With GFN1-xTB (tight binding), we obtain for CaTi2O5 (calcium titanium oxide) [Pmmn] (remark: doubtful: it relaxed to a cell whose proportions differ from the given one's by over 8%) a hole mass (harmonic mean over directions) of 0.684 m_e.